Simulation summary

We ran PBEsol on ordered Al0.5Ga0.5Sb (P4/mmm, #123) (remark: without LO-TO splitting) and found that its highest zone-center phonon frequency is 210 cm-1.